DFT results

Within optB88-vdW//rev-vdW-DF2, SiOC(CH₃)(CHC(CH₃)(O))(a) fragmentation to acac(a) + Si(a) on (110)-oriented molybdenum (acac: acetylacetonate) (remark: not checked against measurements) is found to have a reaction energy relative to isolated adsorbed species, without coadsorbate interactions of -1.09 eV.